Calculated properties

Formula & Symmetry & Theory & Result \\
\hline
Sr2IrNbO6 & P21/m & r²SCAN & electron density of states mass 1.7 m_e; effective density of conduction states at 300 K 5.6e+19 per cm³; distance to the next conduction band 0.07 eV; hole mass 2.0 m_e; hole density of states mass 9.1 m_e; effective density of valence states at 300 K 6.9e+20 per cm³ \\
orthorhombic NbCs$_{5}$O$_{4}$F$_{2}$ & Amm2 & r2SCAN+rVV10 shifted to the HSE06 gap & refractive index at 589 nm (along a) 1.70; refractive index at 589 nm (along b) 1.70; refractive index at 589 nm (along c) 1.69 \\
SrAgSi & I-4m2 & r²SCAN & absorption of a small sphere in water (400 to 700 nm) 26 μm²/μm³; absorption of a small sphere in water (700 to 1350 nm) 9.6 μm²/μm³ \\
hexagonal AlMnNd$_{3}$S$_{7}$ & P6$_{3}$ & r2SCAN shifted to the HSE06 gap & refractive index at long wavelengths 2.47; electronic permittivity 6.11; refractive index at 589 nm 2.61; birefringence at long wavelengths 0.015; birefringence at 589 nm 0.036; Abbe number 13 \\
orthorhombic NiCoMg & Amm2 & r²SCAN & electrons per atom (filled shells, Co 3d) 7.9; band centre from the Fermi level (filled shells, Co 3d) -2.67 eV; electrons per atom (filled shells, Ni 3d) 8.9; band centre from the Fermi level (filled shells, Ni 3d) -2.03 eV \\
monoclinic Al$_{2}$Cs$_{3}$As$_{3}$ & P2$_{1}$/m & r2SCAN+rVV10 & distance to the next valence band 0.02 eV \\
hexagonal RuYB & P$\bar{6}$m2 & r²SCAN & permittivity at 633 nm (ε1) 1.7; permittivity at 633 nm (ε2) 25 \\
monoclinic NbPuBa$_{2}$O$_{6}$ & C2/m & r²SCAN & magnetisation 0.37 T \\
Y4CuGa3 & P4/mmm & r²SCAN & nearest neighbours (Y–Cu) 3.06 Å; nearest neighbours (Y–Ga) 3.06 Å \\
tetragonal RuNiSc$_{2}$ & P4/mmm & r²SCAN & shear modulus 64.7 GPa; Young's modulus 167 GPa; Poisson ratio 0.29; density 6.50 g/cm³; hydrostatic bulk modulus 133 GPa; universal anisotropy index 0.26 \\
KAsF6 & R-3m & r²SCAN & electron mass (in the ab plane) 0.90 m_e; electron mass (along c) 0.88 m_e \\
Ca4AuIn & P21/m & r²SCAN & electrons per atom (filled shells, Au 5d) 9.9; band centre from the Fermi level (filled shells, Au 5d) -4.80 eV; electrons per atom (filled shells, In 5s) 1.7; band centre from the Fermi level (filled shells, In 5s) -5.10 eV; electrons per atom (filled shells, In 5p) 3.6; band centre from the Fermi level (filled shells, In 5p) -1.05 eV \\